| Compound | Case | Theory | Remark | Lower limit of log10 of the uptake rate on Mo(110) over that on SiOCH (150 °C) | Upper limit of log10 of the uptake rate on Mo(110) over that on SiOCH (150 °C) |
|---|---|---|---|---|---|
| bare Mo(110) versus methylated amorphous SiO2 (a model of SiOCH), with 2.8 Si-CH3 and 1.4 OH per nm² | initial uptake of bis(ethylcyclopentadienyl)ruthenium after the inhibitor aniline (100 Pa; a layer with a one-molecule gap in each cell wherever it stays), gas-phase precursor at a pressure of 10 Pa | transition-state theory on rev-vdW-DF2//r2SCAN+rVV10 (no better than guessing on published processes) | this method missed its lab check on sticking probabilities; first steps on ideal surfaces, not a film's selectivity; one patch of a glass that a learned potential made; the limits are for a further step that takes 1 s or no time; the slab may have a lower form; this approach missed its lab check on selectivity; uptake on SiOCH is rough | 19.1 | 22.0 |